DFT results

Crystal  Case  Theory  Remark  Result
Sn_Rh in RhSi(011) (structure type MnP, Si termination, depth 0.8 Å)  axes b < a < c, Sn relaxes off the site  RPBE on rescaled rev-vdW-DF2 geometries  the same calculation in rev-vdW-DF2 missed its lab check on pure metals  formation energy of substitutional Sn on the Rh site (relative to bulk solid α-Sn and Rh) 1.52 eV
Ru substituting for one Mo atom 0.7 Å beneath the stepped Mo(321) surface  -  rev-vdW-DF2  this method missed its lab check on pure metals  substitution energy E_sub (Ru on the Mo site, elemental solid reference states) 0.05 eV; seg. energy (ref. like site at depth 4.0 Å, negative favors this site) -0.48 eV
substitutional Si at a site 4.5 Å below the Pd(111) surface  -  RPBE on rescaled rev-vdW-DF2 geometries  the same calculation in rev-vdW-DF2 missed its lab check on pure metals  substitution energy E_sub (Si on the Pd site, elemental solid reference states) -1.83 eV
Ni in place of one Co atom 4.3 Å below the Co/Si-terminated CoSi(100) surface  -  BEEF-vdW on rescaled rev-vdW-DF2 geometries  the same calculation in rev-vdW-DF2 missed its lab check on pure metals; the clean slab may be magnetic  substitution energy (Ni taken from ferromagnetic solid Ni, Co returned to ferromagnetic solid Co) 0.07 eV
substitutional Ag at a site 2.2 Å below the Rh(111) surface  -  RPBE on rescaled rev-vdW-DF2 geometries  the same calculation in rev-vdW-DF2 missed its lab check on pure metals  substitution energy E_sub (Ag on the Rh site, elemental solid reference states) 1.14 eV; seg. energy (ref. like site at depth 4.3 Å, negative favors this site) -0.08 eV
substitutional Cu at a top-layer Al site of the Al-terminated Al3Ta(110) surface  -  r2SCAN+rVV10 on rescaled rev-vdW-DF2 geometries  the same calculation in rev-vdW-DF2 missed its lab check on pure metals  substitution energy E_sub (Cu on the Al site, elemental solid reference states) 0.66 eV; seg. energy (ref. like site at depth 5.3 Å, negative favors this site) 0.03 eV
Sn in place of one Ir atom 3.5 Å below the Si-terminated IrSi(011) surface  axes b < a < c  r2SCAN+rVV10 on rescaled rev-vdW-DF2 geometries  the same calculation in rev-vdW-DF2 missed its lab check on pure metals; a whole plane shifted sideways, so it may depend on the slab's size; metastable, as a structure with a displaced host atom lies lower  formation energy of substitutional Sn on the Ir site (relative to bulk solid α-Sn and Ir) 2.10 eV
one Ta dopant at a first-layer Al lattice site of the Al(111) slab  -  rev-vdW-DF2  this method missed its lab check on pure metals  substitution energy E_sub (Ta on the Al site, elemental solid reference states) 0.08 eV; seg. energy (ref. like site at depth 4.7 Å, negative favors this site) 0.91 eV
one Hf-for-Si substitution 4.4 Å deep in tetragonal WSi2(112) with Si termination  -  RPBE on rescaled rev-vdW-DF2 geometries  the same calculation in rev-vdW-DF2 missed its lab check on pure metals  substitution energy E_sub (Hf on the Si site, elemental solid reference states) 1.28 eV
single W_Si defect 3.1 Å beneath the Si-terminated (111) surface of C54-TiSi2  axes a < b < c  BEEF-vdW on rescaled rev-vdW-DF2 geometries  the same calculation in rev-vdW-DF2 missed its lab check on pure metals; the clean surface is partly reconstructed  substitution energy E_sub (W on the Si site, elemental solid reference states) 1.43 eV; seg. energy (ref. like site at depth 4.4 Å, negative favors this site) -0.53 eV
Ru substituting for one Ta atom at a depth of 0.8 Å in Si-terminated TaSi2(10-12)  -  BEEF-vdW on rescaled rev-vdW-DF2 geometries  the same calculation in rev-vdW-DF2 missed its lab check on pure metals  substitution energy E_sub (Ru on the Ta site, elemental solid reference states) -0.31 eV; seg. energy (ref. like site at depth 4.2 Å, negative favors this site) -0.96 eV
Ti in place of one Si atom 0.3 Å below the Ni/Si-terminated NiSi(111) surface  axes b < a < c, Ti relaxes off the site  BEEF-vdW on rescaled rev-vdW-DF2 geometries  the same calculation in rev-vdW-DF2 missed its lab check on pure metals  substitution energy E_sub (Ti on the Si site, elemental solid reference states) -0.03 eV; seg. energy (ref. like site at depth 4.9 Å, negative favors this site) -0.50 eV